Simulation summary

## Ga₃AlP₄ [P4̄3m, cubic], As in an interstitial position, atomically ordered alloy
DD-RSH-CAM results
distance from the As atom to its nearest neighbour, Ga (charge -1): 2.31 Å

## low-density a-InGaZnO₄ (ρ = 5.53 g/cm³), O atom (neighbours Ga at 1.84 Å (which has 4 O), Ga at 1.85 Å (4 O), In at 2.17 Å (3 O); 2.86 Å from the defect) at an O vacancy holding one H (charge 0; as H on metal; the missing O was bonded to 4 In; nearest metals In at 2.2 Å, In at 2.3 Å, In at 2.6 Å, In at 2.7 Å and Ga at 3.6 Å)
HSE06 on r2SCAN geometries results
remark: not checked against measurements; a learned potential made the glass; this form is never the stable one in HSE06
isotropic ¹⁷O hyperfine coupling: -112 MHz
principal ¹⁷O hyperfine value (smallest in size): -100 MHz
principal ¹⁷O hyperfine value (middle in size): -101 MHz
principal ¹⁷O hyperfine value (largest in size): -135 MHz

## SiMe2(NMe2)2 adsorbed on bare monoclinic HfO2(001), coverage 0.95 per nm², intact
r2SCAN+rVV10 results
remark: the surface is metastable, as it has a lower form; a bond of the surface opens
deformation energy of the surface: 0.52 eV
deformation energy of the adsorbate: 0.49 eV
interaction energy of the deformed adsorbate and surface: -3.08 eV
nonlocal dispersion term of the adsorption energy: -0.71 eV

## amorphous Ga-Zn mixed oxide with a molar Ga-to-Zn ratio of 1:1, Ga atom (neighbours O at 1.82, 1.83, 1.83 and 1.86 Å; nearest metal Ga at 3.00 Å; 4.67 Å from the defect) at an O vacancy holding one H (charge 0; as H on metal; the missing O was bonded to 3 Ga; nearest metals Ga at 1.9 Å, Ga at 2.0 Å, Ga at 2.4 Å, Zn at 2.9 Å and Zn at 3.4 Å)
r2SCAN results
remark: not checked against measurements; a learned potential made the glass; it may ionize in a larger cell; this method's Ga and In couplings were 30 to 70% too small in two measured radicals; the isotropic part lacks core polarization; this form is never the stable one in HSE06
isotropic ⁶⁹Ga hyperfine coupling: 114 MHz
principal ⁶⁹Ga hyperfine value (smallest in size): 111 MHz
principal ⁶⁹Ga hyperfine value (middle in size): 112 MHz
principal ⁶⁹Ga hyperfine value (largest in size): 118 MHz

## gas-phase insertion reaction of SiF₂ with CuI giving Cu(SiF₂I)
ωB97X-D3(BJ) results
transition-state entropy at 298 K and 1 bar (relative to the separated reactants, singlet path): -158.3 J/(mol K)
zero-point contribution to the transition-state enthalpy (relative to the separated reactants, singlet path): 5.2 kJ/mol

## Ta₅N₆ [P6₃/mcm, hexagonal], Sb replacing N
r2SCAN results
Bader charge of Sb: 0.24 e
magnetic moment of Sb: 0 μB
relaxation volume: 13.6 Å³
shortest Sb-N distance: 2.40 Å
shortest Sb-Ta distance: 2.64 Å

## wurtzite AlN [P63mc], Be on Al's site next to C on N's site, charge +1, spin 1/2, about Cs symmetry, nucleus: Be with 3 N at 1.68 to 1.71 Å and 1 C at 1.85 Å, part of the defect, 1.85 Å from the atom with the most spin
DD-PBE0 on HSE06 geometries results
remark: this charge is never the stable one
isotropic ⁹Be hyperfine coupling a: 1.53 MHz
axial ⁹Be hyperfine coupling b (A∥ = a + 2b): -0.65 MHz
quadrupole coupling eQVzz/h of ⁹Be: 1.11 MHz
net spin on the atom (in its Voronoi cell): -0.003 electrons

## α-cristobalite SiO2(101) with 4.9 single silanols per nm², band of the bend of CH bonded to two C and Mg (mixed with the C-C stretch of CH bonded to two C and Mg; the highest in wavenumber of 4 such; 2 modes per cell) at the reacting site after the step O-SiMe3* + MgCp2 → O-Mg(C5H5)* + Si(C5H5)Me3 (earlier: SiMe3(NMe2) binds at O-H and loses NMe2 as HNMe2), 1.6 nm² cell
r2SCAN+rVV10 results
remark: not checked against measurements; the product may have lower forms
infrared intensity (per cell, field normal to the surface): 1.6 km/mol

## Si(100)-(2×1) with a monolayer of hydrogen (one H on every dimerized Si), reaction Si-H* + Y(MeCp)3 → Si-Y(MeCp)2* + MeCpH (ligand exchange on a hydrogen-ended surface), in-plane supercell area of 1.18 nm²
r2SCAN+rVV10 results
H-C distance at the transition state (a bond that the reaction forms): 1.28 Å
Y-Si distance at the transition state (a bond that the reaction forms): 3.45 Å
Si-H distance at the transition state (a bond that the reaction breaks): 2.05 Å
Y-C distance at the transition state (a bond that the reaction breaks, shortest of 5): 2.76 Å
Y-C distance at the transition state (a bond that the reaction breaks, longest of 5): 2.98 Å

## Ni3Si [Pm-3m], Ta on Si's site
optB86b-vdW on r2SCAN geometries results
remark: not checked against measurements
solution energy (against bulk Ta and bulk Si): 0.56 eV

## decomposition of N₂H₄* to NH₂NH* + H* over Rh(111) in the presence of coadsorbed cyclopentadienyl (Cp) at 1.3 nm⁻², in-plane cell area 1.57 nm²
harmonic transition-state theory on RPBE//rev-vdW-DF2 results
remark: any barrier to entering the layer is left out
log10 of the reaction probability per collision from the gas (300 °C, if the layer doesn't block it): -7.2

## baddeleyite (zirconia), complex of C replacing O and Ti replacing Zr, charge +1, spin 1/2, on the O site with 3 Zr at a mean 2.09 Å, about C1 symmetry, nucleus: O with 1 C at 1.37 Å, 1 Ti at 2.06 Å and 2 Zr at 2.38 to 2.61 Å, 1.37 Å from the atom with the most spin
HSE06 results
remark: this charge is never the stable one
isotropic ¹⁷O hyperfine coupling a: -15.4 MHz
axial ¹⁷O hyperfine coupling b (A∥ = a + 2b): -19.4 MHz
quadrupole coupling eQVzz/h of ¹⁷O: -6.64 MHz
field-gradient asymmetry η: 0.15
net spin on the atom (in its Voronoi cell): 0.118 electrons
net s spin on the atom (in its PAW sphere): 0.002 electrons

## fluorine substituting for oxygen in amorphous indium zinc oxide with In:Zn = 1:5
HSE06 (relaxed in HSE06) results
remark: a learned potential made the glass; not checked against measurements; the sites that gave a value needn't be typical; some of the neutral vacancies are shallow in r2SCAN, and may ionise in a larger cell
standard deviation over sites of the Fermi level, counted upwards from the conduction band minimum, at which the ion takes two electrons and parts into a neutral O vacancy and a distant ion (charge +1): 0.28 eV

## amorphous In-Zn mixed oxide with a molar In-to-Zn ratio of 2:1, O atom (bonded to 1 In and 3 Zn; 3.79 Å from the defect) at two interstitial H from a split H2 (charge 0; as one H on metal and a hydroxyl; the metals nearest to either H are Zn at 1.8 Å, In at 2.0 Å, Zn at 2.5 Å, In at 2.6 Å and In at 2.6 Å)
r2SCAN results
remark: not checked against measurements; a learned potential made the glass; with the core hole its sign may differ
initial-state O 1s binding-energy shift (relative to its element's mean in the defect-free film): 0.30 eV
initial-state O 1s binding-energy shift (relative to the same atom without the defect): 0.08 eV

## gas-phase ligand exchange between BBr₃ and Al(CH₃)₂Cl to form BBr₂Cl and Al(CH₃)₂Br
ωB97X-D3(BJ) results
B-Cl distance (new bond in the first product): 1.73 Å
B-Cl Mayer bond order (new bond in the first product): 1.36
Hirshfeld charge on the B in the first product: 0.11 e
Al-Br distance (new bond in the second product): 2.27 Å
Al-Br Mayer bond order (new bond in the second product): 1.12
Hirshfeld charge on the Al in the second product: 0.55 e

## interstitial Ta in amorphous Si₂N₂O, net charge +2, Fermi energy at midgap, cell average over ground-state sites
r2SCAN results
remark: not checked against measurements; a learned potential made the glass; the guest binds to a flaw of the glass in some cells
solution energy (against bulk Ta): 3.03 eV
solution energy (against a free Ta atom): -4.89 eV